Computed values

r²SCAN gives Cl on O's site in amorphous InGaZnO4 of low density (5.24 g/cm³) (mean over sites) (remark: a learned potential made the glass; not checked against measurements) an energy of reaction of ½Cl2 with the oxygen vacancy of charge 0 to give a filled site of charge +1 (Fermi level at the bottom of the conduction band, negative if energetically favourable) of -2.54 eV and an energy of reaction of ½Cl2 with the oxygen vacancy of charge +2 to give a filled site of charge +1 (Fermi level at the bottom of the conduction band, negative if energetically favourable) of -2.63 eV.